DFT results

| crystal | space group | case | method | remark | result |
|---|---|---|---|---|---|
| ordered HfS<sub>1.5</sub>Te<sub>0.5</sub> | P3m1, No. 156 | - | r²SCAN+rVV10 | - | ρ 6.684 g/cc; mean NN distance 2.611 angstrom; lattice constant a 3.595 angstrom; length of lattice vector c 12.89 angstrom; ⟨d⟩ from the Hf site to its 6 NNs 2.643 angstrom |
| InGaPSb | Pm, No. 6 | - | GGA-PBEsol | - | mean atomic volume 27 Å³/atom |
| Ru2NiSi6 | I4/mmm | - | GGA-PBE | - | calculated energy band gap 0.0 eV |
| Pb2CrWTe6 | - | sheet | r²SCAN | - | work function Φ 4.9 eV |
| Cs2SiCl3I3 | R3m | - | PET-OMat-S (machine-learned potential) | without LO-TO splitting | highest phonon wavenumber at q = 0 (without LO–TO splitting) 363 cm⁻¹ |
| RuCo<sub>2</sub>Cu | Cm, No. 8 | biaxially strained by +3% in the (100) plane, cell otherwise fixed | GGA-PBE | - | net spin moment 1.0 μB per atom |
| WTeO<sub>6</sub> | P4mm, No. 99 | - | LDA | - | ΔE<sub>f</sub> -1.8 eV/atom |
| BaSr<sub>2</sub>Ti<sub>3</sub>O<sub>9</sub> | P-3m1, No. 164 | - | r²SCAN | - | electron band mass 0.62 m0 |
| Sr<sub>2</sub>BN<sub>2</sub>Br | R-3m, No. 166 | biaxially strained by -3% in the (0001) plane, cell otherwise fixed | GGA-PBEsol | - | calculated energy band gap 2.6 eV |
| PbMgFeH<sub>6</sub> | F-43m, No. 216 | external pressure of 16 GPa | GGA-PBEsol | - | mean atomic volume 8 Å³/atom |
| AlBN2 | P3m1 | - | PBE+D3(BJ) | doubtful | calculated energy band gap 1.6 eV |
| NbVN<sub>2</sub> | Pmm2, No. 25 | biaxially strained by +1.6% in the (001) plane | r²SCAN | - | mean atomic volume 10 Å³/atom |